DD-PBE0 on HSE06 geometries gives an As-on-Ga antisite defect adjacent to Be on the Ga site (As(Ga)–Be(Ga)) in GaAs (gallium arsenide) (charge 0, spin 1/2, about Cs symmetry, nucleus: As with 1 Be at 2.29 Å, 2 Ga at 2.47 Å and 1 As at 2.54 Å, 4.31 Å from the atom with the most spin) (remark: the isotropic part lacks core polarization) a ⁷⁵As isotropic hyperfine coupling constant a_iso of 83.3 MHz and a ⁷⁵As dipolar hyperfine coupling A_dip (A∥ = A_iso + 2A_dip) of 58.2 MHz.